Formula; Space group; Theory; Result
Ta2Fe3Co; P63/mmc; DFT (r2SCAN); net magnetic moment μ 1.37 Bohr magnetons per atom
La2BN3; Pmmn; DFT (r2SCAN); "crystal density 5.50 g cm⁻³; cohesive energy 6.28 eV per atom"